Computed values

DFT-LDA run on Ga4N3Sb in P3m1, 2 GPa finished: density of states N(E) averaged over approximately E_F ± 0.2 eV = 0.156 states/eV per atom
r²SCAN run on PtMoSe2Te2, free-standing 2D crystal, cell parameters taken from ZrPtSe2Te2 finished: density of states N(E) averaged over approximately E_F ± 0.2 eV = 0.326 states/eV per atom, spin polarisation of the electronic states near the Fermi level = 93.58 %, highest spin magnetic moment among all atomic sites = 1.856 μ_B
GGA-PBEsol run on rutile niobium dioxide, 12 GPa finished: density of states N(E) averaged over approximately E_F ± 0.2 eV = 0.464 states/eV per atom
GGA-PBEsol run on hcp copper in P6_3/mmc, (11-20)-plane biaxial strain: +2.4%, cell clamped out of plane finished: density of states N(E) averaged over approximately E_F ± 0.2 eV = 0.333 states/eV per atom, average v_F = 9.560 10⁵ m/s, direction-averaged in-plane stress σ_ip (positive for tension) = 7.765 GPa
GGA-PBE run on Sc4GeAlC2 in P-6m2, +1.5% uniaxial strain along [0001] finished: density of states N(E) averaged over approximately E_F ± 0.2 eV = 0.433 states/eV per atom, ΔE vs. the undeformed cell = 2.122 meV per atom, longitudinal stress in uniaxial tension (+) or compression (−) = 2.730 GPa
DFT-LDA run on La2TeI2, sheet finished: density of states N(E) averaged over approximately E_F ± 0.2 eV = 0.480 states/eV per atom
MS2 run on MoZrC2 in P4/mmm finished: density of states N(E) averaged over approximately E_F ± 0.2 eV = 0.417 states/eV per atom, average v_F = 6.368 10⁵ m/s
GGA-PBE run on VCrBa2S6 in P-3m1, cell parameters taken from Ba2TiVS6 finished: density of states N(E) averaged over approximately E_F ± 0.2 eV = 0.359 states/eV per atom, spin polarisation of the electronic states near the Fermi level = 51.77 %, highest spin magnetic moment among all atomic sites = 2.203 μ_B
GGA-PBE run on ZrTaCSi in R3m, at 4 GPa finished: density of states N(E) averaged over approximately E_F ± 0.2 eV = 0.630 states/eV per atom, average v_F = 4.140 10⁵ m/s
GGA-PBEsol run on PTaSi2 in R3m, at 8 GPa finished: density of states N(E) averaged over approximately E_F ± 0.2 eV = 0.323 states/eV per atom, average v_F = 7.070 10⁵ m/s
DFT-LDA run on RuHfBa2O6 in P4/mmm, (001)-plane biaxial strain: +1.6%, cell clamped out of plane (remark: not the ground state) finished: density of states N(E) averaged over approximately E_F ± 0.2 eV = 0.520 states/eV per atom, highest spin magnetic moment among all atomic sites = 0.001 μ_B
GGA-PBE run on TiMoN2 in P4/mmm finished: density of states N(E) averaged over approximately E_F ± 0.2 eV = 0.571 states/eV per atom, average v_F = 5.451 10⁵ m/s